Computed values

Within r²SCAN, an O atom (bonded to 1 In, 2 Ga and 1 Zn; to 1 In, 1 Ga and 1 Zn without the defect; 3.86 Å from the defect) at an O vacancy (charge 0; the missing O was bonded to 2 In and 1 Ga; nearest metals Ga at 1.6 Å, In at 1.7 Å, In at 2.2 Å, Zn at 2.7 Å and Ga at 2.7 Å) in amorphous In-Ga-Zn-O (In:Ga:Zn = 1:3:2) (remark: not checked against measurements; a learned potential made the glass; with the core hole its sign may differ) is found to have an initial-state O 1s binding-energy shift (relative to its element's mean in the defect-free film) of 0.40 eV and an initial-state O 1s binding-energy shift (relative to the same atom without the defect) of 0.58 eV. Within HSE06-D3(BJ)//r2SCAN+rVV10, the etch step (*O)SiF3 + H2O(g) → *OH + SiF3(OH)(g) (H2O breaking the last Si-O back bond; once the site has reacted with 2 HF) on α-cristobalite SiO2(101) with 4.9 F per nm² (1.63 nm² cell) (remark: not checked against measurements) is found to have an adsorption energy before reaction (negative if bound) of -0.50 eV, a reaction energy (from the separated reactants to the separated products) of 0.24 eV, a reaction energy (from the separated reactants to the separated products, at the best site found) of 0.17 eV, a reaction energy (from the separated reactants to the adsorbed products, before desorption) of -0.36 eV and a desorption energy of the gaseous product of 0.61 eV. Within HSE06//r2SCAN+rVV10, initially bare bixbyite In2O3(111), after replacing 3.4 O per nm² by S (1.78 nm² cell) is found to have a shift of the vacuum level from the unmodified surface (against the potential deep in the slab) of 0.67 eV. a pair of neutral Si and Pb atoms in vacuum (ΔE = E_pair − ΣE_atom, lowest electronic state identified) was studied in scalar-relativistic ωB97M-V (remark: not checked against measurements), where its interaction energy (0.6 Å apart) equals 956.6 eV, its interaction energy (0.7 Å apart) equals 578.4 eV, its interaction energy (0.8 Å apart) equals 355.6 eV and its interaction energy (0.9 Å apart) equals 219.9 eV. BH₂OC(CF₃)(CHC(CF₃)(O)) on the (111) surface of iridium was studied in optB88-vdW//rev-vdW-DF2 (remark: the same calculation in rev-vdW-DF2 missed its lab check on binding energies; a bond is so stretched that an adsorbate may be little more than its pieces; some starts fell apart, so it may be short-lived), where its harmonic free energy of adsorption at 10 Pa (200 °C) equals -0.51 eV, its harmonic free energy of adsorption at 10 Pa (300 °C) equals -0.20 eV and its harmonic free energy of adsorption at 10 Pa (400 °C) equals 0.10 eV. Within HSEsol, Cu on Sn's site in rutile SnO2 (P42/mnm) (in its lowest form at each charge) (remark: the spin is unsure; the supercell may bias an open shell's anisotropy; not checked against measurements) is found to have a slope of the formation energy with tensile biaxial strain in the (001) plane (charge 0) of 72 meV/% and a slope of the formation energy with tensile strain under uniaxial stress along [100] (charge 0) of 14 meV/%. Within PW6B95-D3(BJ)//ωB97X-D3(BJ), the protonolysis reaction MoCl₄ + CH₃CH(CH₃)OH → Mo(CH₃CH(CH₃)O)Cl₃ + HCl in the gas phase (remark: the same calculation in ωB97M-V missed its lab check on activation energies; the saddle lies below the separated products) is found to have an activation enthalpy at 298 K (from separated reactants, triplet path) of -6.9 kJ/mol. Within r²SCAN, Zn on Cu's site in CuAl2 (I4/mcm) (remark: not checked against measurements) is found to have a solution energy (against bulk Zn and bulk Cu) of 0.61 eV. Within HSE, a Hf_In center in monoclinic InGaZnO₄ (indium gallium zinc oxide) (P2/m) (cation-ordered supercell, global-minimum configuration found per charge state) (remark: not checked against measurements) is found to have a lowest principal value of the elastic dipole (positive if it expands the crystal) (charge +1, Fermi level at the valence band top) of -2.9 eV, a middle principal value of the elastic dipole (positive if it expands the crystal) (charge +1, Fermi level at the valence band top) of -0.5 eV and a highest principal value of the elastic dipole (positive if it expands the crystal) (charge +1, Fermi level at the valence band top) of 3.0 eV. the Σ7 (321)[-111] symmetric tilt grain boundary in rock-salt TaC was studied in r²SCAN (remark: not checked against measurements), where its work of separation equals 3.94 J/m². wurtzite Al₀.₇₅Sc₀.₂₅N with 8.33% Y on the cation sublattice ((0001) film, equibiaxial strain +3%, one SQS realization, cell contents Al₃₂Sc₁₂Y₄N₄₈) was studied in GGA-PBEsol (remark: the same calculation in r2SCAN+rVV10 missed its lab check), where its electromechanical coupling kt² equals 37.1 %. The etch step (*Ge)2GeCl2 + H(g) → (*Ge)GeHCl2 + *Ge• (H• breaking the Ge-Ge back bond; once the site has reacted with 1 Cl2) on (2×1) Ge(100) with Cl on every dimer atom, one each (1.28 nm^2 surface supercell) was studied in r2SCAN+rVV10 (remark: not checked against measurements; includes the strain of a crowded layer; its electronic state is in doubt), where its reaction energy (from the separated reactants to the product) equals -1.97 eV and its reaction energy (from the separated reactants to the product, at the best site found) equals -2.04 eV. An O atom (bonded to 4 In at 2.15 to 2.21 Å) in amorphous In-Ga-Zn-O (In:Ga:Zn = 10:1:1) (undefected host, quenched structure no. 1) was studied in r²SCAN (remark: such values missed their lab check; a learned potential made the glass), where its quadrupole coupling C_Q of ¹⁷O equals 2.04 MHz and its field-gradient asymmetry η equals 0.18. Within HSE06 on r2SCAN+rVV10 geometries, a free-standing (001) film of 6 cation layers cut from monoclinic (P21/c) HfO2 (with 1 NH3 taken up on each face per 26 Å² cell) (remark: not checked against measurements; sensitive to the arrangement of H) is found to have a magnitude of the difference between its faces' vacuum levels of 0.19 eV and a change in ionisation energy from the bare film (from the bulk band edge, mean of both faces) of -1.37 eV. fcc copper (J ∥ [11̄0] on (110), single crystal, Fuchs-Sondheimer-type diffuse surfaces with p = 0) was studied in r2SCAN + a Boltzmann size-effect model, where its thin-film resistivity at 295 K (5 nm thick) equals 7.92 μΩ cm, its thin-film resistivity at 295 K (10 nm thick) equals 4.99 μΩ cm and its thin-film resistivity at 295 K (20 nm thick) equals 3.37 μΩ cm. The reaction Si-H* + SiMe3(NMe2) → Si-SiMe3* + HNMe2 (SiMe3(NMe2) = (dimethylamino)trimethylsilane) on silicon (100) surface, 2×1 dimer reconstruction, with one hydrogen atom on each dimer atom (1.18 nm² slab cell, gas phase at 10 Pa) was studied in transition-state theory on optB88-vdW//r2SCAN+rVV10 (remark: r2SCAN+rVV10 missed its lab check on sticking probabilities), where its Arrhenius activation energy of the reaction from the adsorbed state (250 °C) equals 1.38 eV, its log10 of the rate constant of the reaction from the adsorbed state in s⁻¹ (250 °C) equals -2.2, its log10 of the reverse rate constant in s⁻¹ (250 °C) equals 0.2 and its log10 of the reaction probability per collision (250 °C) equals -14.3. Within r²SCAN, V_O–2H complex near the interface of a-HfO₂ on a-SiO₂ (0.3 Å from interface 1 on the amorphous HfO₂ side) (remark: one site in one model; not checked against measurements) is found to have a binding energy (positive if bound) relative to 2 separate atoms of interstitial H 4.0 Å into the amorphous SiO2 (Fermi level at the CBM of amorphous HfO2) of 1.72 eV. Within r²SCAN, an excess carbon atom in a-TiSi (in one cell, at the highest saddle of the easiest endless path, with nearby atoms Si 1.89, Ti 1.99, Ti 2.00, Ti 2.08 Å away, without zero-point energy) (remark: not checked against measurements; for H in metallic glasses such barriers are mostly above the measured ones; a learned potential made the glass) is found to have an activation energy of permeation (per atom, from diamond) of 1.61 eV and an activation energy of diffusion of 2.24 eV. Within r2SCAN+rVV10//rev-vdW-DF2, the reaction MoOF* → MoF* + O* on Mo(110) (remark: this method puts whole depositions too far uphill) is found to have a reaction energy (each species adsorbed separately) of -0.15 eV. a single K atom inserted into an amorphous SiCN:H network with 39 at.% H (+1 charge state, average over supercells) was studied in r²SCAN (remark: not checked against measurements; the glass is a bond-switching model), where its barrier to migrate 10 Å from its lowest site equals 0.79 eV. MoCl5 adsorbed on a full inhibitor layer of butyltrihydroxysilane (bound by Si(nBu)(OH)3 → SiC4H11O3* + ½ H2; 5.4 per nm²), less one molecule per cell, on bare W(110) (1.48 nm² cell) was studied in transition-state theory on r2SCAN+rVV10 (remark: not checked against measurements; each molecule is taken to wait as the bound ion; the adsorbed precursor is ionized, so this holds only at about one per cell; the reference layer relaxed to a lower form; with estimated vibrations), where its Arrhenius activation energy of molecular desorption (400 °C) equals 2.58 eV, its log10 of the prefactor of molecular desorption in s⁻¹ (400 °C) equals 16.8, its log10 of the rate constant of molecular desorption in s⁻¹ (250 °C) equals -8.0, its log10 of the rate constant of molecular desorption in s⁻¹ (400 °C) equals -2.5 and its log10 of the rate constant of molecular desorption in s⁻¹ (550 °C) equals 1.0. HF-mediated Ge–O bond scission in the GeO₂ model cluster Ge(OH)₂F-OGe(OH)₃ in water (3 additional explicit H₂O, etchant at 1 mol L⁻¹, alternative pathway (associative) rather than the lowest found) was studied in LC-ωPBE-D3(BJ)/SMD//B3LYP-D4 (remark: this method missed its lab check), where its Gibbs energy barrier at 25 °C (largest rise from the reactants or any minimum reached first) equals 32.9 kJ/mol. the gas-phase dissociation SnH2Et → SnH2 + C2H5 was studied in ωB97M-V//ωB97X-D3(BJ) (remark: not checked against measurements), where its bond dissociation energy at 0 K equals 1.54 eV. A surface Si atom (bonded to 3 Si and 4 Ti, and to N of the adsorbate; level with the adsorbate-free surface's top heavy atom) beside intact adsorbed benzotriazole on bare C54-TiSi2(001) (coverage 0.64 per nm²) was studied in r2SCAN+rVV10 (remark: the thin slab distorts; the surface is metastable, as it has a lower form), where its shortest bond length Si-Si equals 2.49 Å, its longest bond length Si-Si equals 2.62 Å, its shortest bond length Si-Ti equals 2.59 Å, its longest bond length Si-Ti equals 2.85 Å and its bond length Si-N (to the adsorbate) equals 1.86 Å.